Compound & Symmetry & Case & Theory & Remark & Defect formation enthalpy ΔH_f [eV] \\
\hline
Ga3AlN2As2 & Pm & neutral Al-on-As antisite (next to 1 Al and 3 Ga), 32-atom cell, from the pure elements & PET-OMAD-S (machine-learned potential) & - & 0.86 \\
Ag7Sn & Fm-3m & neutral Sn-on-Ag antisite (next to 10 Ag and 2 Sn), 32-atom cell, Sn-rich & r²SCAN+rVV10+SOC & - & 0.53 \\
Au4Ge3Sr2Zn & P-4m2 & neutral carbon interstitial defect (C(i)), 30 atoms per supercell, pure elements as reference & r²SCAN+D3(BJ)-ATM & doubtful: it includes the strain energy of another functional's geometry & 3.08 \\
GeSi5Sn6 & P3m1 & neutral tin vacancy (VSn) (site 5 of 6), 36 atoms per supercell, pure elements as reference & MS2 & doubtful: it includes the strain energy of another functional's geometry & 3.73 \\
TiRuAl5 & P4/mmm & neutral Ti vacancy, 28-atom cell, from the pure elements & mBEEF & doubtful: it includes the strain energy of another functional's geometry & 1.58 \\
Fe2NNiZn & P4/mmm & neutral nickel-on-zinc antisite defect (NiZn), 30 atoms per supercell, pure elements as reference & DFT-PBEsol & - & 0.60 \\
ordered Sn0.3125Ge0.3125Si0.375 & P3m1 & neutral tin interstitial (Sn(i)), 48 atoms per supercell, pure elements as reference & DFT (r2SCAN) & - & 2.59 \\
C3Nb2TaW & R3m & neutral tantalum vacancy (VTa), 28 atoms per supercell, pure elements as reference & hybrid DFT (HSE06) & doubtful: it includes the strain energy of another functional's geometry & 4.52 \\